* monoclinic MgCd2Sn2O5 (space group Cm): HISS computed lowest direct bandgap 2.678 eV, harmonic mean of the directional hole effective masses 1.105 m₀
* trigonal Y2CAt2 (space group P-3m1), using the In2CAt2 cell parameters: r2SCAN+D3(BJ) (remark: doubtful: the gap is so narrow that the bands may be crossed or inverted) computed lowest direct bandgap 0.993 eV
* rhombohedral SiZr3SnO10 (space group R3m): r2SCAN computed lowest direct bandgap 2.654 eV
* rhombohedral cadmium indium sulfide (space group R3m), using the ZnIn2S4 cell parameters: HSE06+D3(BJ) computed lowest direct bandgap 0.532 eV; vs measured: unstrained CdIn2S4 (phase not stated): smallest direct gap 2.65 eV (77 K, photovoltaic effect)
* trigonal MgCd4Zn3S8 (space group P3m1): DD-r2SCANH computed lowest direct bandgap 2.799 eV
* monoclinic Mg2Ta2O7 (space group C2/m), ε = -1.5% along [100], all other strain components zero: r2SCAN computed lowest direct bandgap 4.444 eV
* trigonal Ga6Al2Se5S3 (space group P3m1), 4 GPa: GW (G0W0@r2SCAN) computed lowest direct bandgap 2.791 eV
* monoclinic NaTiSe4 (space group P21/c), +1% (010) biaxial strain: DSH computed lowest direct bandgap 2.077 eV